First-principles data

Ca2ThTe2S2 (space group #65)
functional: PBEsol+SOC
remark: doubtful: it includes the strain energy of another functional's geometry
ΔH_mix relative to Ca2ThTe4 (Cmmm) and Ca2ThS4 (Cmmm): 37.14 meV per atom

Ca2ThTeS3 (space group #38)
functional: DFT-HSE06
remark: doubtful: it includes the strain energy of another functional's geometry
ΔH_mix relative to Ca2ThTe4 (Cmmm) and Ca2ThS4 (Cmmm): 13.19 meV per atom